According to r²SCAN, tetragonal ScTi2Zn3 (P4/mmm) has a volume of 16.4 Å³ per atom.